crystal, space group, case, theory, result
tin titanium selenide SnTiSe₄, "P4̄2c, tetragonal", -, DFT (LDA), electronic density of states near the Fermi level (within about 0.4 eV) 0.276 states/eV per atom
Al₆Co₂IrRh₂Ru, "Pmm2, orthorhombic", -, r²SCAN+rVV10, electronic density of states near the Fermi level (within about 0.4 eV) 0.253 states/eV per atom
manganese(III) fluoride, "Pm3̄m, cubic", no spin, OFR2, electronic density of states near the Fermi level (within about 0.4 eV) 1.275 states/eV per atom
intermetallic FeTl₅Cd, "Ama2, orthorhombic", -, DFT-r2SCAN, electronic density of states near the Fermi level (within about 0.4 eV) 0.516 states/eV per atom; spin polarization near the Fermi level -24.35 %; largest single-site spin moment (m_max) 2.975 μ_B